DFT results

With r2SCAN, we obtain for a random mixed crystal of (Y0.875Ca0.125)2Ru2O7 (Fd-3m, no. 227) an average Y–O bond length of 2.39 Å and an average Ca–O bond length of 2.47 Å.

Calculations on a random mixed crystal of HgSeTe (Te fraction 0.619) (P3221, no. 154) with r2SCAN+rVV10 yield a formation enthalpy of -0.18 eV atom⁻¹.

Calculations on HfSe2 (P-3m1, no. 164) with HSE06 yield a computed monolayer band gap of 1.31 eV.

With r2SCAN+rVV10, we obtain for the La2Pd2Bi (1 1 0) surface (P4/mbm, no. 127) (terminated by half a layer of Bi over La) a vertical relaxation of surface bismuth (negative towards the centre of the slab) of -0.25 Å.